Q: What does r2SCAN+U+rVV10 shifted to the HSE06 gap give for Ti$_{2}$BrCl$_{3}$ (space group Pmn2$_{1}$, orthorhombic)?
A: The refractive index at long wavelengths is 1.91, the electronic permittivity is 3.65, the refractive index at 589 nm is 1.98, the birefringence at long wavelengths is 0.134, the birefringence at 589 nm is 0.209 and the Abbe number is 11.

Q: What does r2SCAN shifted to the HSE06 gap with spin–orbit coupling give for Pb$_{2}$In(PO$_{4}$)(P$_{2}$O$_{7}$) (space group P2$_{1}$/c, monoclinic)?
A: The refractive index at long wavelengths is 1.83, the electronic permittivity is 3.36, the refractive index at 589 nm is 1.86, the birefringence at long wavelengths is 0.024, the birefringence at 589 nm is 0.025 and the Abbe number is 38.

Q: What does r2SCAN+rVV10 shifted to the HSE06 gap give for TlPaBr6 (space group C2/m)?
A: The refractive index at long wavelengths is 1.98, the electronic permittivity is 3.92, the refractive index at 589 nm is 2.06, the birefringence at long wavelengths is 0.078, the birefringence at 589 nm is 0.094 and the Abbe number is 16.

Q: What does r2SCAN+rVV10 shifted to the HSE06 gap give for Cs$_{4}$ZnSb$_{2}$ (space group R$\bar{3}$m, rhombohedral)?
A: The refractive index at long wavelengths is 2.33, the electronic permittivity is 5.43, the refractive index at 589 nm is 2.95, the birefringence at long wavelengths is 0.419, the birefringence at 589 nm is 0.880 and the onset of direct absorption at 1 per μm is 2.09 eV.

Task: estimate the r2SCAN shifted to the HSE06 gap result for InAs$_{3}$O$_{9}$ (space group Cc, monoclinic).
Answer: refractive index at long wavelengths 1.72, electronic permittivity 2.96, refractive index at 589 nm 1.75, birefringence at long wavelengths 0.023, birefringence at 589 nm 0.024 and Abbe number 41

Q: What does r2SCAN+U shifted to the HSE06 gap give for KV$_{6}$O$_{11}$ (space group P2$_{1}$, monoclinic)?
A: The refractive index at long wavelengths is 2.75, the electronic permittivity is 7.56, the refractive index at 589 nm is 3.01, the birefringence at long wavelengths is 0.427, the birefringence at 589 nm is 0.428 and the onset of direct absorption at 1 per μm is 1.65 eV.

Task: estimate the r2SCAN shifted to the HSE06 gap with spin–orbit coupling result for Pb$_{2}$SiS$_{4}$ (space group P2$_{1}$/c, monoclinic).
Answer: refractive index at long wavelengths 2.69, electronic permittivity 7.26, refractive index at 589 nm 2.99, birefringence at long wavelengths 0.126, birefringence at 589 nm 0.196 and onset of direct absorption at 1 per μm 2.61 eV

Task: estimate the r2SCAN+U shifted to the HSE06 gap result for PbZnCo$_{2}$F$_{8}$ (space group P2/m, monoclinic).
Answer: refractive index at long wavelengths 1.62, electronic permittivity 2.62, refractive index at 589 nm 1.64, birefringence at long wavelengths 0.033, birefringence at 589 nm 0.034 and Abbe number 46

Q: What does r2SCAN+rVV10 shifted to the HSE06 gap give for AgC$_{3}$N$_{2}$H$_{6}$S (space group P$\bar{1}$, triclinic)?
A: The refractive index at long wavelengths is 1.84, the electronic permittivity is 3.39, the refractive index at 589 nm is 1.88, the birefringence at long wavelengths is 0.339, the birefringence at 589 nm is 0.380 and the Abbe number is 28.

Task: estimate the r2SCAN shifted to the HSE06 gap result for LaSnF$_{7}$ (space group P2$_{1}$, monoclinic).
Answer: refractive index at long wavelengths 1.45, electronic permittivity 2.10, refractive index at 589 nm 1.46, birefringence at long wavelengths 0.014, birefringence at 589 nm 0.015 and Abbe number 82

Q: What does r2SCAN shifted to the HSE06 gap give for IrZrLi4O6 (space group C2)?
A: The refractive index at long wavelengths is 2.17, the electronic permittivity is 4.70, the refractive index at 589 nm is 2.21, the birefringence at long wavelengths is 0.178, the birefringence at 589 nm is 0.250 and the onset of direct absorption at 1 per μm is 1.64 eV.

Q: What does r2SCAN+rVV10 shifted to the HSE06 gap give for Gd6RhCl10 (space group P-1)?
A: The refractive index at long wavelengths is 2.74, the electronic permittivity is 7.50, the refractive index at 589 nm is 1.91, the birefringence at long wavelengths is 0.420, the birefringence at 589 nm is 0.655 and the onset of direct absorption at 1 per μm is 0.66 eV.

Task: estimate the r2SCAN+rVV10 shifted to the HSE06 gap result for Na$_{3}$La$_{2}$PuTe$_{6}$ (space group C2/m, monoclinic).
Answer: refractive index at long wavelengths 2.46, electronic permittivity 6.07, refractive index at 589 nm 2.69, birefringence at long wavelengths 0.155, birefringence at 589 nm 0.233 and onset of direct absorption at 1 per μm 2.32 eV

Task: estimate the r2SCAN+rVV10 shifted to the HSE06 gap result for C$_{6}$H$_{4}$F$_{3}$N (space group P2$_{1}$2$_{1}$2$_{1}$, orthorhombic).
Answer: refractive index at long wavelengths 1.70, electronic permittivity 2.89, refractive index at 589 nm 1.74, birefringence at long wavelengths 0.308, birefringence at 589 nm 0.344 and Abbe number 23

Task: estimate the r2SCAN shifted to the HSE06 gap result for Li2MgHfSe4 (space group P2/m).
Answer: refractive index at long wavelengths 2.64, electronic permittivity 6.98, refractive index at 589 nm 2.74, birefringence at long wavelengths 0.227, birefringence at 589 nm 0.388 and onset of direct absorption at 1 per μm 1.61 eV

Task: estimate the r2SCAN shifted to the HSE06 gap result for ZnMnSe$_{2}$ (space group P3m1, trigonal).
Answer: refractive index at long wavelengths 2.43, electronic permittivity 5.89, refractive index at 589 nm 2.60, birefringence at long wavelengths 0.020, birefringence at 589 nm 0.030 and onset of direct absorption at 1 per μm 2.70 eV